According to PET-OMat-S (machine-learned potential), neutral Sb on the Ru site in marcasite-type ruthenium diantimonide [Pnnm] (under +0.8% of biaxial strain in the (001) plane, 24-atom cell, Ru-rich) has a defect formation enthalpy ΔH<sub>f</sub> of 2.85 eV. At the revPBE level, a (001) film of Ag2Al3 (about 10 Å thick (on the ordered crystal's own axes), with Sn for the outermost Al) shows an average DOS within approximately ±0.2 eV of the Fermi level of 0.331 states/eV per atom.